compound, symmetry, case, functional, remark, result, observed
rosiaite (PbSb2O6), -, "(11-20) surface plane, 5.4 Å film", PBE, -, ionization potential 6.91 eV, -
YNbO4, P2/c, "neutral O vacancy (3-fold site), 24-atom cell, from the pure elements", PBEsol, -, formation enthalpy 6.38 eV, -
NiSi2 (111) surface, "Fm-3m, #225", 15.6 Å film, LDA, -, E_vac − EF 4.75 eV, NiSi2 (Fm-3m): work function = 5.03 eV
LiNbO3-type ZnSnO3 (11-20) surface, "R3c, #161", 10.7 Å film, LDA, -, E_vac − E_CBM 6.34 eV, -
Sn2BrI3, "P3m1, #156", "I_Br^×, 24-atom cell", PBE+D3(BJ), -, average outward displacement of the defect's nearest neighbors 0.068 Å; maximum change in position of a host atom 0.111 Å, -
Bi2CdS4, "I-42d, #122", -, PBE, -, volume 27.1 Å³ per atom, -
Al7PAs6, "Cm, #8", "Ge_Al (site 1 of 4), 1 in 14", PBEsol, doubtful: it includes the strain energy of another functional's geometry, energy of substitution 1.64 eV, -
Li4GeO4, "Cmcm, #63", "V_O^× (site 2 of 2), 36-atom cell, from the pure elements", SevenNet-l3i5 (machine-learned potential), -, formation enthalpy 4.45 eV, -
GeSiO4 (100) surface, "Cmmm, #65", 12.3 Å film, PBEsol, doubtful: it includes the strain energy of another functional's geometry, specific surface energy 1.25 J m⁻², -
Pt3S2Se4, "P3m1, #156", -, optB88-vdW, -, mean density of states in a window of roughly ±0.4 eV centred on EF 0.220 states/eV per atom, -
HfZrAs4, "Pmn21, #31", -, MACE-MPA-0 (machine-learned potential), -, heat of formation -0.78 eV/atom, -
orthorhombic NiSi (001) surface, "Pnma, #62", 11.2 Å film, AM05, -, E_vac − EF 4.28 eV, NiSi (Pnma): work function = 4.82 eV
SnGe (100) surface, "C2/m, #12", 10.7 Å film, PBEsol, doubtful, mean density of states in a window of roughly ±0.2 eV centred on EF 0.370 states/eV per atom, -
GeSi15, "Cm, #8", "V_Si^× (site 3 of 15), 48-atom cell, Si-rich", PW91, doubtful: it includes the strain energy of another functional's geometry, formation enthalpy 3.52 eV, -
HfZrSnSe6, "P3m1, #156", "V_Sn^×, 36-atom cell", LAK, -, net spin magnetisation per cell 3.901 Bohr magnetons; highest spin magnetic moment among all atomic sites 0.445 Bohr magnetons, -
SnSi2O6, C2, "neutral Sn vacancy, 36-atom cell", PBEsol, -, average outward displacement of the defect's nearest neighbors 0.033 Å; maximum change in position of a host atom 0.262 Å, -
WPN, "P3m1, #156", -, RPBE, -, volume 12.6 Å³ per atom, -
Zn3InAl6, "P1, #1", -, PBEsol, -, heat of formation 0.07 eV/atom, -
Zr4Al2SbP, "Pm, #6", -, PBE, -, mean density of states in a window of roughly ±0.4 eV centred on EF 0.396 states/eV per atom, -
Au3Sb4Sn2, "P-3m1, #164", "Ga_Sb (site 2 of 2), 6.25% Ga", PBEsol, -, mean density of states in a window of roughly ±0.4 eV centred on EF 0.363 states/eV per atom, -
KLiTaNbO6, F-43m, -, PBEsol, doubtful: the cell and its end members may not have kept one structure, K2TaNbO6–Li2TaNbO6 mixing energy (Fm-3m endmembers as reference) 3.464 meV/atom, -
YVO4, I41/amd, "neutral H interstitial, 36-atom cell", r2SCAN, -, maximum change in position of a host atom 0.434 Å, -
PtSn4 (001) surface, "Ccce, #68", 9.8 Å film, PET-OMat-S (machine-learned potential), -, specific surface energy 0.54 J m⁻², -
Sc3InAl2N6, P4mm, "neutral N interstitial, 48-atom cell, from the pure elements", PBE, -, formation enthalpy 5.78 eV, -